Q: What does r2SCAN molecular dynamics give for the recoil ejection of AlF from the surface of initially bare Al(111), then modified (added F: 4.8 per nm²) (kick along the outward normal to the group AlF as a whole with ligands that it shared with its neighbours, which has 8 Al-Al and 1 F-Al bonds to the surface and whose Al lies 4.36 Å below the highest atom, 0.83 nm² cell at 0 K, one trajectory after a recoil of 5.486 eV)?
A: The potential energy gain after 12.57 fs is 0.76 eV, the potential energy gain after 25 fs is 1.85 eV, the potential energy gain after 38.59 fs is 2.42 eV, the potential energy gain after 59.81 fs is 2.87 eV, the potential energy gain after 88.81 fs is 4.02 eV and the potential energy gain after 118.23 fs is 4.37 eV.

Q: What does r2SCAN molecular dynamics give for one impact of a neutral 50 eV Ar atom on p(2×2) buckled-dimer model of the bare Si₀.₅Ge₀.₅(100) surface (0° off-normal, 0 K slab, initial line of flight 0.80 Å from Ge in the top layer and 1.81 Å from Ge at z = 1.5 Å, depth z positive into the slab from the outermost host atom) (remark: one trajectory, not a mean)?
A: The potential energy gain after 0.8 fs is 0.01 eV, the potential energy gain after 5 fs is 0.13 eV, the potential energy gain after 9.2 fs is 0.88 eV, the potential energy gain after 13.5 fs is 3.88 eV, the potential energy gain after 18 fs is 15.43 eV and the potential energy gain after 20.2 fs is 21.71 eV.

Task: estimate the r2SCAN molecular dynamics result for one impact of a neutral 25 eV F atom on clean Si(100)-p(2×2) with buckled dimers (0° off-normal, 0 K slab, initial line of flight 1.79 Å from Si in the top layer and 0.84 Å from Si at z = 1.4 Å, depth z positive into the slab from the outermost host atom) (remark: one trajectory, not a mean).
Answer: potential energy gain after 0.6 fs -0.99 eV, potential energy gain after 4.4 fs -1.55 eV, potential energy gain after 8.2 fs -2.49 eV, potential energy gain after 12 fs -3.28 eV, potential energy gain after 15.7 fs -2.62 eV and potential energy gain after 19.5 fs 0.49 eV

Task: estimate the r2SCAN molecular dynamics result for one impact of a neutral 50 eV Ar atom on WSe₂ in the monolayer limit (normal impact on a slab at 0 K, aimed 0.1 Å off center in the widest gap between top atoms, with top Se atoms 1.81 and 1.94 Å off the incident axis, signed depth from the topmost host atom, negative outward) (remark: one trajectory, not a mean).
Answer: potential energy gain after 135.6 fs 16.41 eV and potential energy gain after 474.7 fs 11.09 eV